First-principles data

DFT-r2SCAN gives Mn5GeO8 in #5 a V/N of 11.2 Å^3/atom.

DFT-r2SCAN predicts that Bi5Pr4Li2Rb4 in #164 (remark: 4f moments left out) has a magnetic moment of 0.04 Bohr magnetons per atom.

a fit to the RPA's screening (on r²SCAN's bands) predicts that PbTlCl3 in #63 has a screening parameter μ of 1.19 Å⁻¹.

DFT-HSE06 predicts that Ga5P6H3 in #1 has a computed band gap of 2.22 eV.

r²SCAN+U predicts that Co3SrO6 in #8 has a V/N of 12.0 Å^3/atom.

HSEsol gives KLiCd3S4 in R3m a computed direct band gap of 2.36 eV, a crystallographic density Dx of 4.02 g/cc and an energy relative to competing phases of 7 meV per atom.

DFT-r2SCAN gives Mn2ZnTe4 in #82 a largest site-resolved magnetic moment of 4.14 Bohr magnetons, a magnetic polarization J of 0.43 T, an absolute value of the spin polarization at EF of 100 % and a lowest energy among non-FM spin configurations, referenced to FM of 96 meV per magnetic atom.

DFT-PBE gives BaPdGe in P213 a V/N of 26.8 Å^3/atom.